Simulation summary

Compound; Space group; Method; Remark; Enthalpy of mixing ΔH_mix from the F4̄3m end members AlAs and AlSb [meV/atom]
Al4Sb3As; P-43m; HSE06 hybrid DFT; doubtful: it includes the strain energy of another functional's geometry; 27.96